Calculated properties

the gas-phase dissociative electron attachment e⁻ + InMe2(SMe) → InMe2⁻ + SMe by PBE0-D3(BJ)//ωB97X-D3(BJ) (remark: not checked against measurements) -> thermochemical threshold at 0 K 1.90 eV
gas-phase ion-pair formation e⁻ + InMe2(OtBu) → InMe(OtBu)⁺ + CH3⁻ + e⁻ by ωB97M-V//ωB97X-D3(BJ) (remark: not checked against measurements) -> thermochemical threshold at 0 K 8.91 eV
gas-phase dissociative ionization e⁻ + YMe2(OH) → YMe2 + OH⁺ + 2 e⁻ by PBE0-D3(BJ)//ωB97X-D3(BJ) (remark: not checked against measurements) -> thermochemical threshold at 0 K 18.17 eV
dissociative electron attachment to gas-phase TeCl producing Te⁻ and Cl by CCSD(T)//ωB97X-D3(BJ) (remark: not checked against measurements) -> thermochemical threshold at 0 K 0.69 eV
electron-attachment-induced cleavage of vapor-phase TaCl₅(C₂H₄) into neutral TaCl₄(C₂H₄) and the atomic chlorine anion by r2SCAN-D4//ωB97X-D3(BJ) (remark: not checked against measurements) -> thermochemical threshold at 0 K -0.09 eV
gas-phase dissociative ionization e⁻ + MoMeCl → MoMe⁺ + Cl + 2 e⁻ by CCSD(T)//ωB97X-D3(BJ) (remark: not checked against measurements) -> thermochemical threshold at 0 K 11.36 eV
gas-phase dissociative ionization e⁻ + AgCl(PMe3) → Ag(PMe3) + Cl⁺ + 2 e⁻ by r2SCAN-D4//ωB97X-D3(BJ) (remark: not checked against measurements) -> thermochemical threshold at 0 K 17.61 eV
the gas-phase ion-pair formation e⁻ + AlCl(NH2)2 → AlCl(NH2)⁺ + NH2⁻ + e⁻ by B2GP-PLYP-D3(BJ)//ωB97X-D3(BJ) (remark: not checked against measurements) -> thermochemical threshold at 0 K 11.16 eV